First-principles data

According to r2SCAN+rVV10, ordered Tl2Ge0.5Si0.5S3 in P1 has a distance between the nearest silicon and sulfur atoms of 2.09 angstrom, a distance between the nearest germanium and sulfur atoms of 2.17 angstrom and a distance between the nearest thallium and sulfur atoms of 2.96 angstrom. According to r2SCAN meta-GGA, LuHSe in P-6m2 has a distance between the nearest lutetium and hydrogen atoms of 2.16 angstrom and a distance between the nearest lutetium and selenium atoms of 2.89 angstrom. At the r2SCAN meta-GGA level, Zn5Al in P4/mmm shows a Zn–Zn nearest-neighbor distance of 2.71 angstrom and an Al–Al nearest-neighbor distance of 2.76 angstrom. According to r2SCAN+rVV10, Fr2PuSe3 in C2/m has a distance between the nearest plutonium and selenium atoms of 2.87 angstrom and a distance between the nearest francium and selenium atoms of 3.43 angstrom. According to r2SCAN+rVV10, K3Pr2HoTe6 in C2/m has a distance between the nearest holmium and tellurium atoms of 3.09 angstrom, a distance between the nearest praseodymium and tellurium atoms of 3.20 angstrom and a distance between the nearest potassium and tellurium atoms of 3.47 angstrom. At the r2SCAN meta-GGA level, Y3PSe2 in Immm shows a distance between the nearest yttrium and phosphorus atoms of 2.75 angstrom and a distance between the nearest yttrium and selenium atoms of 2.86 angstrom. At the r2SCAN meta-GGA level, SrPdAuAl2 in P4/nmm shows a distance between the nearest palladium and aluminum atoms of 2.53 angstrom, a distance between the nearest gold and aluminum atoms of 2.62 angstrom and a distance between the nearest strontium and gold atoms of 3.39 angstrom. According to r2SCAN meta-GGA, CaPd5In2 in I4/mmm has a distance between the nearest palladium and indium atoms of 2.73 angstrom, a distance between the nearest calcium and palladium atoms of 2.94 angstrom and a Pd–Pd nearest-neighbor distance of 2.94 angstrom. At the r2SCAN meta-GGA level, La2PtAu3 in Pmm2 shows a distance between the nearest platinum and gold atoms of 2.69 angstrom, an Au–Au nearest-neighbor distance of 2.72 angstrom, a distance between the nearest lanthanum and platinum atoms of 3.11 angstrom and a distance between the nearest lanthanum and gold atoms of 3.18 angstrom. At the r2SCAN meta-GGA level, Ti3GeCN in P-3m1 shows a distance between the nearest titanium and carbon atoms of 2.08 angstrom, a distance between the nearest titanium and nitrogen atoms of 2.10 angstrom and a distance between the nearest titanium and germanium atoms of 2.71 angstrom. According to r2SCAN+rVV10, Ba5BiSbO2 in P4/mmm has a distance between the nearest barium and oxygen atoms of 2.54 angstrom, a distance between the nearest barium and bismuth atoms of 3.55 angstrom and a distance between the nearest barium and antimony atoms of 3.78 angstrom. At the r2SCAN meta-GGA level, Zr9Co7In14 in Fm-3m shows a distance between the nearest zirconium and cobalt atoms of 2.64 angstrom, a distance between the nearest cobalt and indium atoms of 2.67 angstrom and a distance between the nearest zirconium and indium atoms of 2.97 angstrom.